compound & theory & remark & cross-layer diffusion barrier from the global-minimum site [eV] \\
\hline
Pt/GaS monolayer with one upper-face S monovacancy (one Pt atom, no substrate) & r2SCAN+rVV10 & not checked against measurements; the path crosses beside the opening & 4.42 \\